Calculated properties

| Compound | Space group | System | Method | Remark | Result |
|---|---|---|---|---|---|
| the gas-phase dissociative electron attachment e⁻ + MoCl5(OH) → MoCl5 + OH⁻ | - | - | ωB97M-V//ωB97X-D3(BJ) | not checked against measurements | reaction threshold energy from thermochemistry at 0 K -0.01 eV |
| GaN(0001) with H background coverage around the reaction site | - | reaction NH2* + H* → NH* + H2(g) (elimination from an adsorbed fragment; the group's H leaves with the other site's H) at two neighbouring top atoms (Ga-NH2 and Ga-H), H-covered to 0.75 monolayer, 1.05 nm² periodic surface cell | transition-state theory on rev-vdW-DF2//r2SCAN+rVV10 | not checked against measurements; the surface rearranged as it relaxed | base-10 logarithm of the barrier-crossing rate constant in s⁻¹ at 700 °C 4.5; base-10 logarithm of the barrier-crossing rate constant in s⁻¹ at 900 °C 6.1; base-10 logarithm of the barrier-crossing rate constant in s⁻¹ at 1100 °C 7.2 |
| amorphous In-Ga-Zn oxide (In:Ga:Zn = 1:2:1) | - | O atom (bonded to 3 In and 1 Zn; 3.90 Å from the defect) at interstitial H (charge -1; as a hydroxyl; nearest metals In at 2.5 Å, In at 2.6 Å, In at 2.6 Å, Ga at 2.9 Å and In at 3.0 Å) | r²SCAN | not checked against measurements; a learned potential made the glass; it may ionize in a larger cell; metals trap two of the electrons, and in HSE06 such forms are almost never as stable as charge +1; includes a lasting rearrangement of the glass; without the cell's charged background, about 0.2 eV higher per unit of positive charge; with the core hole its sign may differ | initial-state ΔBE(O 1s) vs. the O mean in the defect-free film 0.62 eV; initial-state O 1s core-level binding energy shift relative to the same atom in the defect-free structure 0.40 eV |
| monoclinic InGaZnO₄ | P2/m | Se_O, Ga and Zn ordered in rows, charge 0, on the O site with 1 Ga at 1.94 Å and 3 In at 2.21 to 2.23 Å, atom: Ga with 4 O at 1.90 to 1.93 Å and 1 Se at 2.30 Å, 2.3 Å from the defect | PBEsol ΔSCF on r2SCAN geometries | such values missed their lab check, which had only other elements | Ga 2p core-electron binding energy shift (ΔCEBE) relative to the pristine lattice 0.08 eV |
| sinoite (Si₂N₂O) | - | B_Si, charge 0, spin 1/2, about C1 symmetry, nucleus: O with 2 Si at 1.61 to 1.64 Å, 2.73 Å from the atom with the most spin | HSE | - | ¹⁷O hyperfine coupling (A_xx + A_yy + A_zz)/3 -0.57 MHz; ¹⁷O dipolar hyperfine coupling T (A∥ = a_iso + 2T) -3.57 MHz; e²qQ/h for ¹⁷O -5.42 MHz; asymmetry parameter of the electric-field-gradient (EFG) tensor 0.01; spin density integrated over the atom's Voronoi cell 0.018 electrons; p-projected spin magnetization within the atom's PAW sphere 0.016 electrons |
| Si | - | Ag_Si | HSE | - | maximum stable charge state 1 e; q_min (lowest stable charge state) -1 e |
| clean W(110) | - | Mo(CO)6 adsorbed on a full inhibitor layer of methanethiol (bound by MeSH → CH3S* + ½ H2; 8.1 per nm²), cell footprint 1.48 nm² | transition-state theory on optB88-vdW//r2SCAN+rVV10 | not checked against measurements; with estimated vibrations | base-10 logarithm of the rate constant for desorption of the intact molecule in s⁻¹ at 150 °C 11.6; base-10 logarithm of the rate constant for desorption of the intact molecule in s⁻¹ at 250 °C 12.5 |
| gas-phase dissociative ionization e⁻ + GaMe(OH) → GaMe⁺ + OH + 2 e⁻ | - | - | r2SCAN-D4//ωB97X-D3(BJ) | not checked against measurements | reaction threshold energy from thermochemistry at 0 K 10.77 eV |
| amorphous In-Ga-Zn oxide (In:Ga:Zn = 2:1:3) | - | Zn atom (bonded to 5 O; 3.11 Å from the defect) at an O vacancy (charge +2; the missing O was bonded to 2 In and 2 Zn; nearest metals Zn at 2.5 Å, Zn at 2.5 Å, In at 2.5 Å, In at 3.0 Å and Zn at 3.1 Å) | LAK on r2SCAN geometries | such values missed their lab check; a learned potential made the glass | C_Q (e²qQ/h) of ⁶⁷Zn 15.0 MHz |
| monoclinic HfO₂ | - | Mnᵢ | HSE | a lower state may be missing; this method missed its lab check | q_min (lowest stable charge state) -1 e |
| reaction Ru(EtCp)(dmpd)* → Ru(cyclo[C(CHCH3)CHCHCHCH])(dmpd)* + H* on Ru(0001) precovered with 1.3 dmpd per nm² | - | 1.59 nm² cell, dmpd: 2,4-dimethylpentadienyl | RPBE//rev-vdW-DF2 | any barrier to entering the layer is left out | energy of the activated complex relative to the reactant in the gas phase 2.04 eV |
| gas-phase ion-pair formation e⁻ + VO(OiPr)3 → VO(OiPr)2⁻ + OiPr⁺ (rearranged) + e⁻ | - | - | r2SCAN-D4//ωB97X-D3(BJ) | not checked against measurements | reaction threshold energy from thermochemistry at 0 K 8.65 eV |
| the reaction H2* + O* → OH* + H* on Si-terminated hexagonal MoSi2(10-11) | - | - | RPBE//rev-vdW-DF2 | - | E_TS − E_IS, with the reactants adsorbed separately as the initial state 0.96 eV |
| Br-covered Ge(111) | - | reaction H2(g) + Br* → H* + HBr(g) (exchange with a surface group; the two bonds swap partners) at a surface Ge atom, 1.25 nm² cell | transition-state theory on HSE06-D3(BJ)//r2SCAN+rVV10 with a ωB97M-V cluster correction | not checked against measurements; a higher saddle may lie on the way | log10(rate/s⁻¹) per free site from the gas at 1 Torr, 300 °C -16.7; log10(rate/s⁻¹) per free site from the gas at 1 Torr, 400 °C -13.7; log10(rate/s⁻¹) per free site from the gas at 1 Torr, 500 °C -11.4 |
| tetragonal (P42/nmc) phase of ZrO₂ doped with Lu on 6.25% of cation sites, with 1.56% of the O sites vacant for charge compensation | - | stress-free, Zr₃₀Lu₂O₆₃ SQS supercell, one configuration | LDA | not checked against measurements | smallest of the three pseudocubic lattice parameters 5.040 angstrom; b_pc (a_pc ≤ b_pc ≤ c_pc) 5.045 angstrom; pseudocubic long-axis length 5.093 angstrom |
| rutile SnO₂ | P4₂/mnm | N_O, charge +3, spin 1, about C1 symmetry, nucleus: N with 1 O at 1.27 Å and 1 Sn at 2.22 Å, part of the defect and with the most spin | HSE | this charge is never the stable one | a_iso(¹⁴N) 29.2 MHz; dipolar hyperfine coupling T of ¹⁴N (A∥ = A_iso + 2T) -18.3 MHz; quadrupolar coupling constant C_Q for nitrogen-14 1.89 MHz; asymmetry parameter of the electric-field-gradient (EFG) tensor 0.52; spin density integrated over the atom's Voronoi cell 1.255 electrons; N_s↑ − N_s↓ in the atom's PAW sphere 0.036 electrons |